{"formula": "In3Al2P5", "sg": "Cm", "case": "neutral missing In atom (site 2 of 3), 30-atom cell, μi = μi(pure element)", "xc": "PET-OMat-S (machine-learned potential)", "formation energy [eV]": 4.3}